Calculated properties

BiF3 (R-3c) by r2SCAN+rVV10 → magnetic moment per atom 0.00 μB/atom
tetragonal GeMgRh (#129) by r2SCAN → V/N 16.9 Å3/atom
tetragonal AlO<sub>4</sub>Sb (#113) by r2SCAN → E<sub>f</sub> -2.31 eV atom⁻¹
monoclinic AgAuCl<sub>6</sub>Cs<sub>2</sub> (#15) by r2SCAN+rVV10 → magnetic moment per atom 0.00 μB/atom